{"formula": "θ-Al2O3", "sg": "C2/m", "case": "vacancy of O next to a vacancy of O, charge -1, spin 1/2, on the O site with 3 Al at a mean 1.83 Å and the O site with 3 Al at a mean 1.79 Å, about C1 symmetry, nucleus: Al with 3 O at 1.81 to 1.91 Å, 2.93 Å from the atom with the most spin", "xc": "HSE06 hybrid DFT", "e²qQ/h of ²⁷Al [MHz]": -11.6, "asymmetry parameter η": 0.39, "Voronoi spin population of the atom [electrons]": 0.160, "site-projected net spin of s character (PAW sphere) [electrons]": 0.004, "site-projected net spin of p character (PAW sphere) [electrons]": 0.036, "d contribution to the site's PAW-sphere spin magnetisation [electrons]": 0.018}